Simulation summary

Compound  System  Functional  Remark  Result
GaEt3 adsorbed on TiN(111), with a full layer of O in the places of the next N, and H on one O in three  undissociated, 1.08 molecules/nm²  r2SCAN+rVV10  not checked against measurements; an idealized termination  adsorption energy, defined as E(adsorbate/surface) − E(surface) − E(free adsorbate) -1.21 eV
OH adsorbed on α-cristobalite SiO2(101) with 4.9 single silanols per nm²  coverage 0.61 per nm², intact  rev-vdW-DF2//r2SCAN+rVV10  the same calculation in r2SCAN+rVV10 missed its lab check  adsorption energy, defined as E(adsorbate/surface) − E(surface) − E(free adsorbate) -0.58 eV
HNMe2 adsorbed on bare rutile TiO2(110)  coverage 0.87 per nm², intact  rev-vdW-DF2//r2SCAN+rVV10  depends on the slab's thickness  adsorption energy, defined as E(adsorbate/surface) − E(surface) − E(free adsorbate) -1.59 eV
W(CO)6 adsorbed on amorphous Si3N4 (NH2: 4.3 nm⁻², NH: 4.3 nm⁻²)  undissociated, 0.86 molecules/nm²  RPBE-D3//r2SCAN+rVV10  not checked against measurements; one small patch, and a learned potential made the glass; the surface is metastable, as it has a lower form; at best metastable, as a reacted form is lower in r2SCAN+rVV10  adsorption energy, defined as E(adsorbate/surface) − E(surface) − E(free adsorbate) -0.61 eV
Al(C2H5)3 adsorbed on Al/Ir-terminated IrAl(110)  -  r2SCAN+rVV10//rev-vdW-DF2  the same calculation in rev-vdW-DF2 missed its lab check; a bond is so stretched that an adsorbate may be little more than its pieces; some starts fell apart, so it may be short-lived  energy of adsorption (negative = exothermic) -2.34 eV; formation energy relative to Al(s), CH4(g) and H2(g) 2.54 eV
EtCOOH adsorbed on bare monoclinic WO3(001)  coverage 0.92 per nm², intact  HSE06-D3//r2SCAN+rVV10  -  adsorption energy, defined as E(adsorbate/surface) − E(surface) − E(free adsorbate) -1.30 eV
HNMe2 adsorbed on fluorinated α-Al2O3(0001), with 15.3 bridging F per nm²  coverage 0.73 per nm², intact  HSE06-D3//r2SCAN+rVV10  not checked against measurements  adsorption energy, defined as E(adsorbate/surface) − E(surface) − E(free adsorbate) -0.30 eV
CH3Cl/Mo(111) adsorption system  -  optB88-vdW//rev-vdW-DF2  the same calculation in rev-vdW-DF2 missed its lab check  energy of adsorption (negative = exothermic) -0.64 eV; formation energy taking CH4(g), HCl(g) and H2(g) as reference states 0.18 eV
Ti-precovered (17.6 atoms/nm²), Si-terminated C54-TiSi2(111) with adsorbed SiH4  in-plane cell area 1.36 nm²  RPBE//rev-vdW-DF2  the same calculation in rev-vdW-DF2 missed its lab check on clean surfaces; an adsorbed state may be short-lived; it may split as it lands  energy of adsorption (negative = exothermic) -0.05 eV
SiH2Cl2 adsorbed on fluorinated rutile SnO2(110) with 4.7 terminal and 4.7 bridging F per nm²  undissociated, 0.78 molecules/nm²  rev-vdW-DF2//r2SCAN+rVV10  not checked against measurements; depends on the slab's thickness; at best metastable, as a reacted form is lower in r2SCAN+rVV10  adsorption energy, defined as E(adsorbate/surface) − E(surface) − E(free adsorbate) -0.30 eV
iPrOH adsorbed on bare MgO(100)  undissociated, 0.71 molecules/nm²  HSE06-D3//r2SCAN+rVV10  -  adsorption energy, defined as E(adsorbate/surface) − E(surface) − E(free adsorbate) -0.90 eV
acetic acid adsorbed on 4H-SiC(0001), with one H on each top Si atom  undissociated, 1.02 molecules/nm²  ωB97M-V//r2SCAN+rVV10  not checked against measurements  adsorption energy, defined as E(adsorbate/surface) − E(surface) − E(free adsorbate) -0.27 eV
RuCp2 adsorbed on hydroxylated monoclinic HfO2(001), with 7.6 bridging OH per nm²  coverage 0.95 per nm², intact  RPA+rSE@PBEsol//r2SCAN+rVV10  not checked against measurements  adsorption energy, defined as E(adsorbate/surface) − E(surface) − E(free adsorbate) -0.71 eV
HfCl4 adsorbed on bare AlN(10-10)  coverage 1.08 per nm², intact  RPA@PBEsol//r2SCAN+rVV10  not checked against measurements  adsorption energy, defined as E(adsorbate/surface) − E(surface) − E(free adsorbate) -4.77 eV
AlMe2Cl adsorbed on bare bixbyite In2O3(111)  undissociated, 0.56 molecules/nm²  RPA@PBEsol//r2SCAN+rVV10  not checked against measurements; counts from the monomer, though the vapour can be largely dimers  adsorption energy, defined as E(adsorbate/surface) − E(surface) − E(free adsorbate) -2.77 eV
H2 adsorbed on Rh(111) already carrying 7.9 O adatoms per square nanometre  in-plane cell area 1.01 nm²  r2SCAN+rVV10//rev-vdW-DF2  the same calculation in rev-vdW-DF2 missed its lab check on clean surfaces; the slab's lower magnetic state isn't used  energy of adsorption (negative = exothermic) -0.08 eV